DFT results

According to N12, the point defect Ti$_{\mathrm{Cr}}$ (8-fold site) in trigonal VCr$_{4}$Te$_{8}$ in P$\bar{3}$m1, no. 164 (1 in 8) has a density of states N(E) averaged over approximately E$_{F}$ ± 0.4 eV of 0.601 states/eV per atom, a spin polarisation in the vicinity of the Fermi level of 42.57 %, a total spin moment m$_{s}$ of the cell of 22.31 Bohr magnetons and a maximum atom-resolved spin moment of 2.769 Bohr magnetons.

At the OFR2 level, the point defect Ge$_{\mathrm{As}}$ in hexagonal Ti$_{4}$N$_{2}$AsSb in P$\bar{6}$m2, no. 187 (1 in 4) shows a density of states N(E) averaged over approximately E$_{F}$ ± 0.4 eV of 0.536 states/eV per atom.

At the HISS level, the neutral point defect Mg$_{\mathrm{Ca}}$ in orthorhombic RhMg$_{4}$Ca in Pmma, no. 51 (24-atom cell) shows a density of states N(E) averaged over approximately E$_{F}$ ± 0.4 eV of 0.406 states/eV per atom.

At the PBEsol level, hexagonal Nb$_{3}$S$_{4}$ in P6$_{3}$/m, no. 176 shows a density of states N(E) averaged over approximately E$_{F}$ ± 0.4 eV of 0.409 states/eV per atom.

According to HISS, orthorhombic RhNb in Pmma, no. 51 has a density of states N(E) averaged over approximately E$_{F}$ ± 0.4 eV of 0.691 states/eV per atom.

At the LDA level, hexagonal Cd$_{3}$Zn$_{3}$Ba$_{5}$ in P$\bar{6}$m2, no. 187 shows a density of states N(E) averaged over approximately E$_{F}$ ± 0.4 eV of 0.880 states/eV per atom.

According to PBEsol, monoclinic Bi$_{2}$Au$_{7}$CdPd$_{8}$ in Cm, no. 8 has a density of states N(E) averaged over approximately E$_{F}$ ± 0.4 eV of 0.400 states/eV per atom and a ΔH$_{mix}$ relative to Pd$_{4}$Au$_{4}$Bi (I4/mmm) and Pd$_{4}$Cd$_{4}$Bi (I4/mmm) of -13.93 meV atom⁻¹.

According to r2SCAN, monoclinic Bi$_{2}$AgIrO$_{8}$ in P2/m, no. 10 has a density of states N(E) averaged over approximately E$_{F}$ ± 0.4 eV of 0.445 states/eV per atom.

At the HSE06 level, Cl substituting for Te (site 1 of 2) in Y8PtP3Te4 in R-3m (25% Cl) shows a density of states N(E) averaged over approximately E$_{F}$ ± 0.4 eV of 0.460 states/eV per atom.

At the HSE06 level, the neutral point defect Zr$_{\mathrm{Ti}}$ in orthorhombic ordered Zr$_{0.5}$Ti$_{0.5}$AsTe in Imm2, no. 44 (30-atom cell) shows a density of states N(E) averaged over approximately E$_{F}$ ± 0.4 eV of 0.143 states/eV per atom.

According to vdW-DF2, Cl substituting for Se (site 1 of 2) in LaIr4Se8 in R-3m (1 in 16) has a density of states N(E) averaged over approximately E$_{F}$ ± 0.4 eV of 0.296 states/eV per atom.

At the r2SCAN level, a neutral La interstitial in La3SnO2 in I4/mmm (30-atom cell) shows a density of states N(E) averaged over approximately E$_{F}$ ± 0.4 eV of 0.434 states/eV per atom.